r²SCAN+U gives Ti3VO8 in C222 a volume of 11.5 Å³ per atom.